First-principles data

We ran Vashishta (force field) on 6H-SiC in P63mc (at 12 GPa, started as P63mc (form 2)) and found that its enthalpy relative to the P63mc (form 1) structure is -3.46 meV/atom.